Crystal & Space group & Case & Method & Remark & Result \\
\hline
BaPd2Sb2 & P4/nmm & Bi substituting for Sb (4-fold site), 1 in 12 & PBEsol & doubtful: it relaxed to a cell whose proportions differ from the given one's by over 8% & density of states within about 0.4 eV of the Fermi level 0.510 states/eV per atom \\
Sr8AuN4 & R-3m & La substituting for Sr (site 1 of 2), 1 in 16 & BEEF-vdW & - & density of states within about 0.4 eV of the Fermi level 0.303 states/eV per atom \\
B20 AlPt & P2$_{1}$3 & substitutional magnesium on the aluminum site, substituted fraction x = 1/16 & r2SCAN & - & density of states within about 0.4 eV of the Fermi level 0.269 states/eV per atom \\
Ti3NSe & Cmcm & Te substituting for Se, 1 in 6 & MS-PBEl & - & density of states within about 0.4 eV of the Fermi level 0.608 states/eV per atom \\
monoclinic Ge$_{5}$Si$_{2}$Sn$_{5}$ & Cm & neutral silicon on the germanium site (next to 2 Ge and 2 Sn), periodic cell with 36 atoms & optB88-vdW & - & density of states within about 0.4 eV of the Fermi level 0.081 states/eV per atom \\
tetragonal ordered YCu$_{4}$Al$_{1.5}$Ga$_{0.5}$ & P-4m2 & - & r2SCAN & - & density of states within about 0.4 eV of the Fermi level 0.337 states/eV per atom; energy of mixing from YCu4Al2 and YCu4Ga2 in the I4/mmm structure -4.319 meV/atom \\
tetragonal CuGa$_{4}$La$_{2}$Rh$_{3}$ & P-4m2 & substitutional tin on the gallium site (site 2 of 3), substituted fraction x = 1/16 & r²SCAN+SOC & - & density of states within about 0.4 eV of the Fermi level 0.655 states/eV per atom \\
hexagonal InNi$_{6}$Sb & P-6m2 & neutral indium on the nickel site (site 1 of 2), periodic cell with 24 atoms & HSE06 & - & density of states within about 0.4 eV of the Fermi level 0.402 states/eV per atom \\
trigonal C$_{2}$Ga$_{2}$MoTa$_{3}$ & P3m1 & substitutional germanium on the gallium site (next to 6 Ga and 6 Ta), substituted fraction x = 1/8 & r2SCAN & - & density of states within about 0.4 eV of the Fermi level 0.405 states/eV per atom \\
hexagonal RuY$_{8}$ & P-62m & neutral yttrium monovacancy (14-fold site), periodic cell with 27 atoms & HSEsol & - & density of states within about 0.4 eV of the Fermi level 0.970 states/eV per atom \\
orthorhombic CuS$_{4}$SbSn & Imma & substitutional lead on the tin site, substituted fraction x = 1/4 & r2SCAN & - & density of states within about 0.4 eV of the Fermi level 0.303 states/eV per atom \\
zeta′-Au$_{5}$Sn & - & substitutional bismuth on the tin site, substituted fraction x = 1/4 & rev-vdW-DF2 & - & density of states within about 0.4 eV of the Fermi level 0.302 states/eV per atom \\